Simulation summary

Task: estimate the MS1 result for BaAl2TiO6 (R32).
Answer: average electron effective mass 0.98 m₀

Task: estimate the PBEsol result for CaTiF6 (Fm-3m) (+2% biaxial strain in the (001) plane) (remark: doubtful: the result may have an error that comes from the set-up or the analysis).
Answer: average electron effective mass 4.57 m₀

Q: What does PBEsol+D3(BJ) give for C4Cl6 (C2/m)?
A: The average electron effective mass is 1.78 m₀.

Task: estimate the TM result for B8P6SbAs (Amm2).
Answer: average electron effective mass 0.30 m₀

Task: estimate the PBEsol result for TlLuTe2 (P63/mmc).
Answer: average electron effective mass 0.29 m₀

Task: estimate the PBEsol result for LuSiO (R-3m) (+2.25% shear strain between [11-20] and [1-100]).
Answer: average electron effective mass 0.27 m₀

Task: estimate the mBJ result for BaCa3Mg4Sb4H4 (I4mm).
Answer: average electron effective mass 0.38 m₀

Task: estimate the rev-vdW-DF2 result for Se (C2221) (-2% uniaxial strain along [010]).
Answer: average electron effective mass 1.03 m₀